Calculated properties

compound; space group; system; functional; remark; surface energy σ [J/m2]
zinc-blende CdTe; F-43m; (110) surface, 7.0 Å film; PBE; -; 0.2
orthorhombic BaSn(100) surface; Cmcm; 8.1 Å film; PBEsol; doubtful: it includes the strain energy of another functional's geometry; 0.7
cubic AlSb (aluminum antimonide); F-43m; (110) surface plane, 10.9 Å film; PBEsol; -; 0.6
tetragonal Al2CuNi(110) surface; P4/mmm; 4.1 Å film; LDA; -; 1.8
HfTiSi4; Amm2; (010) surface, 5.4 Å film; SevenNet-l3i5 (machine-learned potential); -; 2.0
wurtzite-derived zinc silicon nitride(100) surface; -; 10.5 Å film; PBEsol; -; 2.1
tetragonal Cu2Ge2Th(100) surface; I4/mmm; 8.3 Å film; PET-MAD-S 1.6 (machine-learned potential); -; 1.5
hexagonal NiPd(11-20) surface; P-6m2; 8.1 Å film; RPBE; doubtful: it includes the strain energy of another functional's geometry; 1.3
cubic CuSe (copper(II) selenide); F-43m; (110) surface plane, 5.7 Å film; PET-MAD-S 1.6 (machine-learned potential); -; 0.5
rhombohedral AlAsBiGa(11-20) surface; R3m; 6.5 Å film; PBE; -; 0.4
orthorhombic ordered Cd0.2Hg0.8S(100) surface; Imm2; 6.2 Å film; PET-OMat-S (machine-learned potential); -; 0.2
tetragonal Be3Ni(100) surface; I4/mmm; 9.4 Å film; PET-OMat-S (machine-learned potential); -; 2.3